Calculated properties

[LAK on r2SCAN geometries] non-crystalline In–Ga–Zn oxide with [In]:[Ga]:[Zn] = 2:1:2, H on metal at an O vacancy holding one H (charge -1; with two electrons trapped on metals) (remark: such values missed their lab check, which had only other elements; a learned potential made the glass; most sites may ionize in a larger cell; some sites aren't minima in HSE06; some sites include a lasting rearrangement of the glass; most sites are probably less stable than at charge +1): mean magnitude of the nuclear quadrupole coupling constant C_Q of ²H over the 5 sites bonded to 2 In and 1 Zn = 0.048 MHz, mean magnitude of the nuclear quadrupole coupling constant C_Q of ²H over the 3 sites bonded to 2 Zn = 0.064 MHz